Simulation summary

H/Si(110) (initially one H atop each surface Si) with 3.2 × 10¹⁴ cm⁻² of added HF, recoil ejection of SiH2F from the surface, COM kick to SiH₂F along the outward normal, 1 Si-Si bond to slab, group's Si at depth 0.95 Å from topmost atom, A_cell = 1.25 nm², T = 0 K by r2SCAN → length of its Si-Si bond to the surface (before the kick) 2.35 Å, pre-kick mean Si-H bond length in the group 1.48 Å, intra-group Si-F bond length in the unkicked structure 1.62 Å, group Bader charge q_Bader before recoil -0.09 e